formula & space group & system & theory & result \\
\hline
monoclinic cobalt nickel carbide CoNiC2 & Pm & - & PBEsol+SOC & density of states within about 0.2 eV of the Fermi level 0.791 states/eV per atom \\
tetragonal TiAu$_4$ & I4/m, No. 87 & +3% uniaxial strain along [110] & r2SCAN meta-GGA & volume 17.0 Å³ per atom \\